Computed values

Task: estimate the PBEsol result for sulfur segregated at the Ru(0001)∥Si-terminated 3C-SiC(111) coincidence interface (interfacial solute density of one atom per 0.76 nm², 4:3 surface cells in coincidence at 30°, SiC side strained by 1.4% and 1.4%) (remark: not checked against measurements; an idealized interface, with no sites tried inside the SiC).
Answer: segregation energy from a substitutional site in bulk Ru (negative if bound) (most stable site) -1.06 eV

Task: estimate the PBEsol on r²SCAN geometries result for the recoil ejection of TiO from the surface of initially bare TiN(100), then modified (N replaced by O: 5.6 per nm²) (kick along the outward normal to the group TiO as a whole with ligands that it shared with its neighbours, which has 3 Ti-N, 1 Ti-O and 4 O-Ti bonds to the surface and whose Ti lies 0.27 Å below the highest atom, 0.71 nm² cell at 0 K) (remark: not checked against measurements).
Answer: frozen-atom removal energy (to take neutral TiO far away with every atom frozen) 12.55 eV

Task: estimate the r2SCAN result for interstitial Ag in cubic La2O3 (Ia-3) (remark: this charge state isn't settled).
Answer: distance from the Ag atom to its nearest neighbour, O (charge +3) 2.07 Å

Task: estimate the r²SCAN with a full core hole result for an O atom (neighbours Zn at 2.00 Å (which has 4 O), In at 2.03 Å (5 O), In at 2.23 Å (6 O), In at 2.39 Å (6 O); 2.11 Å from the defect) at an O vacancy (charge +2; the missing O was bonded to 4 In; nearest metals In at 1.8 Å, In at 2.4 Å, In at 2.9 Å, In at 3.0 Å and Zn at 3.2 Å) in a-InZnO (In:Zn = 5:1) (broadened by 1 eV, energy scale aligned to the experimental peak of ZnO) (remark: not checked against measurements; a learned potential made the glass).
Answer: peak cross-section of the O K-edge absorption (1st of 2 peaks) 1.02 Mb and peak cross-section of the O K-edge absorption (2nd of 2 peaks) 0.71 Mb

Task: estimate the HSE06 result for a substitutional Tc impurity at the Al site in wurtzite aluminium nitride (P6₃mc, hexagonal) (spin-5/2 defect with charge -1 in a roughly C_3v configuration).
Answer: net spin on all the Al atoms 0.33 electrons, net spin on all the N atoms 0.89 electrons and net spin on all the Tc atoms 3.78 electrons

Task: estimate the HSE06 result for the O–Be complex (O_C–Be_C) in cubic diamond (carbon) (charge +1, spin 1/2, about Cs symmetry, nucleus: C with 4 C at 1.53 to 1.55 Å, 2.42 Å from the atom with the most spin).
Answer: principal ¹³C hyperfine value (smallest in size) 10.5 MHz, principal ¹³C hyperfine value (middle in size) 10.9 MHz, principal ¹³C hyperfine value (largest in size) 25.8 MHz and core-polarization part of the isotropic ¹³C hyperfine coupling -5.30 MHz

Q: What does detailed balance with unit sticking on optB88-vdW//rev-vdW-DF2 give for AlCl₃ adsorbed on the Al/Ru termination of RuAl(110) (remark: the same calculation in rev-vdW-DF2 missed its lab check on binding energies)?
A: The log10 of the desorption rate constant in s⁻¹ (200 °C) is -7.1, the log10 of the desorption rate constant in s⁻¹ (300 °C) is -3.1 and the log10 of the desorption rate constant in s⁻¹ (400 °C) is -0.3.

Task: estimate the ωB97X-D3(BJ) result for the transition state for the gas-phase silylation reaction Al(CH₃)₂Cl + Si₂Cl₆ → Al(SiCl₃)(CH₃)₂ + SiCl₄ (singlet-state reaction).
Answer: Si-Cl distance (forming bond) 2.11 Å and Si-Cl Mayer bond order (forming bond) 0.96

Task: estimate the r²SCAN molecular dynamics result for the recoil ejection of F from the surface of SiO₂(101) (α-cristobalite) with a surface F density of 4.9 nm⁻² (F on top of the slab with 1 F-Si bond to the surface, kicked 50° off the outward normal along a random unobstructed azimuth, 1.63 nm² lateral cell, 0 K) (remark: not checked against measurements; a weaker kick sends it skimming sideways, and might free it in the end).
Answer: threshold recoil energy 8.66 eV and ratio of the threshold recoil energy to the frozen-atom removal energy 1.23

Task: estimate the r2SCAN result for a Zn atom (bonded to 5 O; to 4 O without the defect; 2.58 Å from the defect) at interstitial H (charge -1; as a hydroxyl; nearest metals In at 2.4 Å, In at 2.5 Å, Zn at 2.6 Å, Zn at 2.8 Å and In at 3.0 Å) in amorphous In-Zn oxide (In:Zn = 1:3) (remark: not checked against measurements; a learned potential made the glass; it may ionize in a larger cell; metals trap two of the electrons, and in HSE06 such forms are almost never as stable as charge +1; without the cell's charged background, about 0.2 eV higher per unit of positive charge; with the core hole its sign may differ).
Answer: initial-state Zn 1s binding-energy shift (relative to its element's mean in the defect-free film) -0.14 eV and initial-state Zn 1s binding-energy shift (relative to the same atom without the defect) -0.04 eV

Q: What does PBEsol ΔSCF on r²SCAN+rVV10 geometries give for a C atom (in C9H17N2Zr; bonded to H, 2 C and Zr; one of 5 alike) of the adsorbed product of the step O-H* + ZrCp(NMe2)3 → O-Zr(C5H5)(NMe2)2* + HNMe2 on hydroxylated β-Ga₂O₃(010) surface with 5.8 terminal and 5.8 bridging OH groups per nm² (θ = 0.73 nm⁻²) (remark: not checked against measurements; the product may have lower forms)?
A: The core-level C 1s binding-energy shift (relative to C bonded to H, 2 C and Zr in gaseous ZrCp(NMe2)3) is -0.34 eV.

Q: What does RPBE on r²SCAN+rVV10 geometries give for a Pca2_1 Hf₀.₅Zr₀.₅O₂(001) ferroelectric capacitor with RuAl(110) top and bottom electrodes in short circuit (8 cation planes, ordered alloy, CsCl-type RuAl matched to film, abrupt, single domain, P from cubic fluorite, H added at 1/2 per outermost cation at the top interface, polarized toward the top interface) (remark: not checked against measurements; includes any change in the interface's reconstruction)?
A: The energy change from the stoichiometric interface (relative to H2 at 0 K, uncorrected) is -0.41 eV per H added.

Task: estimate the PBEsol (partly with r²SCAN force constants) + T-matrix and Boltzmann transport result for an interstitial Cr atom in 4H-carborundum (4H, defect charge +1, N_unpaired = 1, free carriers ignored, 1e20 cm^-3 defects) (remark: the same calculation in r2SCAN missed its lab check on dopants that give free carriers; the defect's scattering is probably a little low; leaves out scattering by the defect's spin or reorientation).
Answer: lattice thermal conductivity at 300 K (perpendicular to c) 230 W/(m K) and lattice thermal conductivity at 300 K (along c) 197 W/(m K)

Task: estimate the r²SCAN+rVV10 result for a gain peak (mostly the O-H stretch of OH bonded to Hf and Si; the lower in wavenumber of 2 such) in the infrared difference spectrum (after less before, reacting groups only, field normal to the surface, 20 cm-1 line width) of the step O-H* + HfCl4 → O-HfCl3* + HCl on OH-terminated Si(111) (one OH per surface Si atom) (1.2 nm² per periodic cell) (remark: not checked against measurements; an idealized termination; the product may have lower forms).
Answer: infrared intensity gained (per cell, as that of one line of the same height) 18 km/mol

Task: estimate the HSE06 on r²SCAN geometries result for a Zn atom (bonded to 3 O; to 4 O without the defect; 1.72 Å from the defect) at an O vacancy (charge 0; the missing O was bonded to 1 In, 1 Ga and 1 Zn; nearest metals Ga at 1.7 Å, Zn at 1.7 Å, In at 2.9 Å, Ga at 3.1 Å and Ga at 3.2 Å) in amorphous In-Ga-Zn oxide (In:Ga:Zn = 1:2:1) (remark: such values missed their lab check; a learned potential made the glass; includes a lasting rearrangement of the glass).
Answer: quadrupole coupling C_Q of ⁶⁷Zn 12.0 MHz

Task: estimate the optB88-vdW//rev-vdW-DF2 result for the reaction Ir(EtCp)(cod)* → Ir(cod)* + (EtCp)* on Ir(211) precovered with 7.7 CO per nm² (1.82 nm² cell, cod: 1,5-cyclooctadiene) (remark: the same calculation in rev-vdW-DF2 missed its lab check on clean surfaces' barriers; DFT didn't follow the whole path).
Answer: activation barrier from the adsorbed reactant 0.99 eV

Q: What does LAK with a full core hole on r²SCAN geometries give for the O atom (of those within 4 Å) whose 1s level changes most at an O vacancy (charge 0) in a-InZnO (In:Zn = 1:5) (remark: such values missed their lab check; a learned potential made the glass; some sites may ionize in a larger cell; some sites include a lasting rearrangement of the glass)?
A: The shift of the centroid of the O K-edge absorption (relative to the same atom without the defect, mean over 24 sites) is -0.05 eV, the shift of the centroid of the O K-edge absorption (relative to the same atom without the defect, lowest of 24 sites) is -0.54 eV, the shift of the centroid of the O K-edge absorption (relative to the same atom without the defect, highest of 24 sites) is 0.34 eV, the scatter (1σ) of the shift of the centroid of the O K-edge absorption (over 24 sites) is 0.22 eV, the shift of the centroid of the O K-edge absorption (relative to the same atom without the defect, mean over the 9 sites where it's bonded to 1 In and 3 Zn) is -0.05 eV and the shift of the centroid of the O K-edge absorption (relative to the same atom without the defect, mean over the 8 sites where it's bonded to 4 Zn) is -0.04 eV.

Task: estimate the rev-vdW-DF2 result for an ordered monolayer of the sulfonic acid C10H5F17O3S (R-SO3H → RSO3* + ½ H2, R = 1H,1H,2H,2H-perfluorodecyl) on adsorbate-free Mo(110) surface (surface density 2.86 molecules per nm², 1 in each cell) (remark: this kind of calculation missed its lab check; such tilts were far too large).
Answer: tilt of the tails from the surface normal 48 degrees

Q: What does optB88-vdW//rev-vdW-DF2 give for the reaction SiH3N(CH3)2* → N(CH3)2* + SiH3* on Si-terminated MnP-type RhSi(011) (axes b < a < c) precovered with 7.6 Cl per nm² (1.58 nm² cell) (remark: the same calculation in rev-vdW-DF2 missed its lab check on clean surfaces' barriers)?
A: The energy of the transition state less that on the clean surface, both relative to the gas is 0.73 eV.

Task: estimate the r²SCAN+rVV10 result for barium and tungsten co-doped HfO₂, monoclinic P21/c polymorph, 6.25% and 6.25% of cation sites respectively (zero pressure, one Hf₂₈Ba₂W₂O₆₄ SQS).
Answer: mean static permittivity (at fixed strain) 21.9, lowest principal static permittivity (at fixed strain) 17.7, middle principal static permittivity (at fixed strain) 22.6 and highest principal static permittivity (at fixed strain) 25.2

Q: What does r2SCAN give for the Nb–N complex (Nb_Hf–N_O) in monoclinic hafnium(IV) oxide (P2₁/c, monoclinic) (lowest-energy structure taken separately for each charge) (remark: the supercell may bias an open shell's anisotropy; not checked against measurements)?
A: The slope of the formation energy with tensile biaxial strain in the (001) plane (charge -1, Fermi level at the valence band top) is -37 meV/% and the slope of the formation energy with tensile strain under uniaxial stress along [100] (charge -1, Fermi level at the valence band top) is -55 meV/%.

Task: estimate the LAK on r²SCAN geometries result for an O atom (bonded to 1 In and 2 Ga; 2.20 Å from the defect) at interstitial H (charge +1; as a hydroxyl; nearest metals In at 2.6 Å, In at 2.6 Å, In at 2.8 Å, Ga at 2.8 Å and Ga at 3.0 Å) in a-InGaO (In:Ga = 2:1) (remark: such values missed their lab check; a learned potential made the glass).
Answer: quadrupole coupling C_Q of ¹⁷O 4.84 MHz

Q: What does r2SCAN give for a Ga atom (with a share of the trapped electrons; neighbours O at 1.88, 1.94, 1.98 and 2.15 Å; nearest metal In at 2.59 Å; 2.0 Å from the defect) at an O vacancy holding one H (charge -1; as H on metal; the missing O was bonded to 1 In, 1 Ga and 2 Zn; nearest metals Zn at 1.9 Å, Zn at 2.0 Å, Ga at 2.0 Å, In at 2.2 Å and Zn at 2.8 Å) in In-Ga-Zn oxide (amorphous, 1:3:6 metal atomic ratio) (remark: a learned potential made the glass; it may ionize in a larger cell; metals trap two of the electrons, and in HSE06 such forms are almost never as stable as charge +1)?
A: The gain of s electrons in the atom's sphere (relative to the same atom without the defect) is 0.09.

Task: estimate the LAK on r²SCAN geometries result for an In atom (bonded to 5 O; 2.84 Å from the defect) at an O vacancy holding one H (charge +1; as H on metal; the missing O was bonded to 1 In and 3 Zn; nearest metals Zn at 1.7 Å, Zn at 2.0 Å, Zn at 2.3 Å, In at 2.8 Å and In at 3.1 Å) in a-InZnO (In:Zn = 1:2) (remark: such values missed their lab check, which had only other elements; a learned potential made the glass; includes a lasting rearrangement of the glass).
Answer: quadrupole coupling C_Q of ¹¹⁵In -141 MHz

Task: estimate the r2SCAN result for an O atom (bonded to 1 Ga and 2 Zn at 1.80 to 1.97 Å) in a-GaZnO (Ga:Zn = 1:2) (sample 7, generated by quenching, no defect introduced) (remark: such values missed their lab check; a learned potential made the glass).
Answer: quadrupole coupling C_Q of ¹⁷O 4.13 MHz and field-gradient asymmetry η 0.26

Task: estimate the r²SCAN ΔSCF result for an O atom (neighbours Ga at 1.87 Å (which has 4 O), Zn at 1.96 Å (4 O), In at 2.07 Å (4 O); 3.14 Å from the defect) at interstitial H (charge -1; as H on metal; nearest metals Zn at 1.9 Å, In at 1.9 Å, Zn at 2.2 Å, Zn at 2.5 Å and Zn at 3.2 Å) in In-Ga-Zn oxide (amorphous, 1:1:4 metal atomic ratio) (remark: not checked against measurements; a learned potential made the glass; usually not the lowest form at this charge; includes a lasting rearrangement of the glass; without the cell's charged background, about 0.2 eV higher per unit of positive charge).
Answer: core-level O 1s binding-energy shift (relative to its element's mean in the defect-free film) -0.10 eV

Task: estimate the rev-vdW-DF2 result for Ta in place of one Nb atom 1.2 Å below the Si-terminated NbSi2(10-12) surface.
Answer: distance from Ta to the nearest Nb 3.18 Å

Task: estimate the transition-state theory with Eckart tunneling on r²SCAN-D4//ωB97X-D3(BJ) result for the gas-phase reaction In(CH₃O)(CH₃)₂ + CH₃OH → In(CH₃O)₂(CH₃) + CH₄ (remark: the same calculation in ωB97M-V missed its lab check on rates).
Answer: log10 of the rate constant in cm³ molecule⁻¹ s⁻¹ (100 °C, high-pressure limit) -19.4, log10 of the rate constant in cm³ molecule⁻¹ s⁻¹ (200 °C, high-pressure limit) -18.5, log10 of the rate constant in cm³ molecule⁻¹ s⁻¹ (300 °C, high-pressure limit) -17.8 and log10 of the rate constant in cm³ molecule⁻¹ s⁻¹ (400 °C, high-pressure limit) -17.2

Q: What does CCSD(T)//ωB97X-D3(BJ) give for the Mo(SiH₃)F₄⁻ + F dissociation channel of electron attachment to an isolated Mo(SiH₃)F₅ molecule (remark: not checked against measurements; some of this molecule's thresholds have a large triples correction)?
A: The thermochemical threshold energy at 0 K is 0.20 eV.

Task: estimate the ωB97M-V with measured sublimation enthalpies result for the reaction NiCl2(g) + SiH4(g) → Ni(s) + SiCl2(g) + 2 H2(g) (remark: this method missed its lab check).
Answer: reaction enthalpy at 298 K -1.39 eV

Q: What does rev-vdW-DF2 on r²SCAN+rVV10 geometries give for the reaction Si-O + HBr → Si-Br + H-O of one molecule with one Si-O bond in amorphous Hf2Si2O5N2 (lowest found in a search over such bonds) (remark: barely checked against measurements; a learned potential made the glass; probably about 0.2 eV too low, to judge by coupled cluster on molecules; the search is unsure in glasses with a metal; the molecule may have easier ways to react; the attacked bond doesn't fully break)?
A: The transition-state energy (relative to the free gas and the empty glass) is 0.99 eV.

Q: What does HISS give for an interstitial H atom in red copper oxide (Cu₂O) (Pn3̄m, cubic) (total spin moment of 1 μB in the 0 charge state and 0 μB in the -1 charge state, with a metastable structure in the -1 charge state) (remark: such values missed their lab check)?
A: The relaxation energy (charge 0, from the geometry of charge -1) is 0.22 eV, the Huang Rhys factor (charge 0, from the geometry of charge -1) is 9.8, the effective phonon energy (charge 0, along the 0/-1 configuration coordinate) is 20 meV, the relaxation energy (charge -1, from the geometry of charge 0) is 0.20 eV, the Huang Rhys factor (charge -1, from the geometry of charge 0) is 9.7 and the effective phonon energy (charge -1, along the 0/-1 configuration coordinate) is 18 meV.